Calculated properties

## amorphous In-Ga-Zn oxide (In:Ga:Zn = 2:1:1), Ga atom (bonded to 5 O at 1.86 to 2.08 Å), defect-free, quenched sample 1
r²SCAN with semicore states results
remark: such values missed their lab check; a learned potential made the glass
NQCC C_Q for Ga-71: 13.8 MHz

## baddeleyite-type HfO2, Sn–Si defect pair (Sn_Hf–Si_Hf), charge state 0
DFT-r2SCAN results
q_Bader(O) for one atom 1.0 Å from the defect center: -1.45 e
q_Bader(O) for one atom 1.7 Å from the defect center: -1.50 e
q_Bader(O) for one atom 2.4 Å from the defect center: -1.33 e
q_Bader(O) for one atom 2.5 Å from the defect center: -1.49 e
q_Bader(O) for one atom 2.7 Å from the defect center: -1.35 e
q_Bader(O) for one atom 2.8 Å from the defect center: -1.29 e